When an O atom (bonded to 4 Zn; 3.21 Å from the defect) at interstitial H (charge +1; as a hydroxyl; nearest metals Zn at 2.3 Å, Zn at 2.5 Å, Zn at 2.5 Å, In at 2.6 Å and Zn at 2.7 Å) in amorphous In-Zn oxide (In:Zn = 1:2) is calculated with r2SCAN meta-GGA (remark: not checked against measurements; a learned potential made the glass; without the cell's charged background, about 0.2 eV higher per unit of positive charge; with the core hole its sign may differ), the initial-state O 1s core-level shift (CLS) from the mean O binding energy in the defect-free film is 0.18 eV and the defect-induced initial-state shift in the O 1s binding energy of the same atom is 0.17 eV. We ran r2SCAN meta-GGA on an O atom (bonded to 2 In and 1 Ga; 3.99 Å from the defect) at interstitial H (charge +1; as a hydroxyl; nearest metals Ga at 2.5 Å, Ga at 2.5 Å, In at 2.8 Å, In at 2.8 Å and Ga at 3.2 Å) in InGaZnO4 with an amorphous structure (remark: not checked against measurements; a learned potential made the glass; includes a lasting rearrangement of the glass; without the cell's charged background, about 0.2 eV higher per unit of positive charge; with the core hole its sign may differ) and found that its initial-state O 1s core-level shift (CLS) from the mean O binding energy in the defect-free film is -0.53 eV and its defect-induced initial-state shift in the O 1s binding energy of the same atom is -0.15 eV. We ran r2SCAN meta-GGA on an O atom (bonded to 3 Ga; 2.84 Å from the defect) at an O vacancy holding one H (charge +1; as H on metal; the missing O was bonded to 3 Ga; nearest metals Ga at 1.9 Å, Ga at 2.2 Å, Ga at 2.2 Å, Ga at 3.2 Å and Ga at 3.4 Å) in Ga2O3 with an amorphous structure (remark: not checked against measurements; a learned potential made the glass; without the cell's charged background, about 0.2 eV higher per unit of positive charge; with the core hole its sign may differ) and found that its initial-state O 1s core-level shift (CLS) from the mean O binding energy in the defect-free film is -0.01 eV and its defect-induced initial-state shift in the O 1s binding energy of the same atom is -0.12 eV. We ran r2SCAN meta-GGA on an O atom (bonded to 3 In and 1 Ga; 3.43 Å from the defect) at interstitial H (charge +1; as a hydroxyl; nearest metals Ga at 2.5 Å, In at 2.7 Å, In at 2.7 Å, Ga at 2.8 Å and In at 3.1 Å) in amorphous indium-gallium oxide (1:1 In:Ga) (remark: not checked against measurements; a learned potential made the glass; without the cell's charged background, about 0.2 eV higher per unit of positive charge; with the core hole its sign may differ) and found that its initial-state O 1s core-level shift (CLS) from the mean O binding energy in the defect-free film is -0.20 eV and its defect-induced initial-state shift in the O 1s binding energy of the same atom is 0.00 eV.